Computed values

Crystal  Case  Method  Remark  Result
surface of dried amorphous SiO2, with exposed Si atoms under strain and 1.4 free OH per square nanometre  Hf atom (in C3H9HfO3; bonded to 3 O, and to 3 O of the surface) of reacted Hf(OMe)4 (split into C3H9HfO3 (on O and Si) and CH3O (on Si)), adsorbed at an areal density of 0.69/nm²  r2SCAN ΔSCF on r2SCAN+rVV10 geometries  its lab check passed, but had no case like this; one small patch, and a learned potential made the glass; the surface is metastable, as it has a lower form; its calibration, in a metal, may not carry over; other products may be lower; less sure for a transition metal in a compound  EB(Hf 4f7/2) (adsorbate-free surface E_vac = 0, calibrated to one experimental line) 21.81 eV
amorphous 4:2:3 indium-gallium-zinc oxide  Ga atom (bonded to 4 O at 1.79 to 1.89 Å), sample 6, generated by quenching, no defect introduced  r2SCAN with semicore states  such values missed their lab check; a learned potential made the glass  ⁷¹Ga quadrupolar coupling constant C_Q 17.3 MHz
amorphous In-Ga oxide (In:Ga = 1:1)  O atom (bonded to 4 In; 3.72 Å from the defect) (the lower in coupling of 2 such) at interstitial H (charge -1; as a hydroxyl; nearest metals In at 2.7 Å, In at 2.7 Å, Ga at 2.9 Å, In at 3.0 Å and In at 3.0 Å)  r²SCAN  such values missed their lab check; a learned potential made the glass; metals trap two of the electrons, and in HSE06 such forms are almost never as stable as charge +1  electric quadrupole coupling constant C_Q of the O-17 nucleus -1.83 MHz; EFG tensor asymmetry 0.60
scandium-doped AlN, hexagonal BN-like polymorph with planarity enforced, 20.8% cation-site doping  zero external stress, random alloy modelled by one Al38Sc10N48 SQS  r2SCAN+rVV10  -  a-axis lattice constant 3.375 Å; cell length c 4.235 Å
scission of SiF2I2* into SiFI2* and F* on the (011) face of IrSi terminated by Si (axes b < a < c)  -  RPBE//rev-vdW-DF2  only an estimate, as no saddle converged; the reactant is unbound in this method, so this means little  forward barrier Ea,fwd, referenced to the adsorbed reactant 0.58 eV
w-Zn0.67Mg0.33O with 4.17% Sc and 2.08% compensating vacancies on the cation sublattice  zero external stress, random alloy modelled by one Zn29Mg16Sc2O48 SQS  r2SCAN+rVV10  -  volume per cation site 23.49 Å^3; c/a ratio 1.551; average internal parameter u 0.3949
the gas-phase dissociative ionization e⁻ + SiF3(NEtMe) → SiF2(NEtMe) + F⁺ + 2 e⁻  -  CCSD(T)//ωB97X-D3(BJ)  not checked against measurements  thermodynamic threshold (T = 0 K) 24.38 eV
amorphous HfO2 with 6.7 OH/nm²  reaction OH* + Hhfac → hfac* + H2O (Hhfac = hexafluoroacetylacetone (enol)), A = 1.19 nm², P = 10 Pa  transition-state theory on HSE06-D3(BJ)//r2SCAN+rVV10  not checked against measurements; one patch of a glass that a learned potential made; other bonds change too; with estimated vibrations  Arrhenius activation energy for desorption of the gaseous product at 250 °C 1.73 eV; 250 °C desorption rate constant of the gaseous product, as log10(k/s⁻¹) -1.5